Simulation summary

Formula, Space group, Case, Theory, Remark, Result
bare monoclinic HfO2(001), -, "surface Hf atom (bonded to 4 O, and to Cl of the adsorbate; 0.9 Å below the adsorbate-free surface's top heavy atom) beside reacted SiMe3Cl (split into C3H9Si (on O) and Cl (on Hf)), coverage 0.95 per nm²", r2SCAN on r2SCAN+rVV10 geometries, "the surface is metastable, as it has a lower form; other products may be lower", "net Bader charge of the hafnium atom in the ground state 2.51 e; final-state Bader charge of Hf, including the core-hole charge 2.63 e"
α-cristobalite SiO2(101) with 4.9 Q³ silanols/nm², -, "Hf atom (in Br2H2HfN; bonded to N and 2 Br, and to 2 O of the surface) of the adsorbed product of the step O-HfBr3* + NH3 → O-HfBr2(NH2)* + HBr (earlier: HfBr4 binds at O-H and loses Br as HBr), at a coverage of 0.61/nm²", r2SCAN on r2SCAN+rVV10 geometries, the product may have lower forms, "net Bader charge of the hafnium atom in the ground state 2.43 e; final-state Bader charge of Hf, including the core-hole charge 2.45 e; adsorbate's uptake of Bader electrons in response to core ionisation (overstates the charge transfer) 0.29"
HfZrO4, Pc, "F on O's site next to a vacancy of Hf, polar orthorhombic phase, Hf and Zr in alternate (001) planes, charge -3, on the O site with 2 Hf at 2.04 to 2.13 Å and 1 Zr at 2.17 Å, atom: Hf with 6 O at 2.03 to 2.22 Å and 1 F at 2.14 Å, 2.1 Å from the defect", DFT (r2SCAN), -, net Bader charge on Hf in the ground state 2.66 e; Bader charge difference Δq of Hf (defective minus pristine crystal) 0.00 e